Simulation summary

r²SCAN+rVV10 run on α-AlF3(01-12) with one added AlF3 unit, added Al atom (originally bonded to 5 F) carrying 2 Cl (the surface has 2 F fewer), 1.92 nm² cell (remark: a state may be metastable) finished: Bader charge of the Al atom = 2.57 e, total Bader charge of the ligands = -1.60 e, outward displacement of the Al atom = 0.13 Å, length of the Al atom's shortest bond to the surface = 1.81 Å, number of the Al atom's remaining bonds to the surface = 3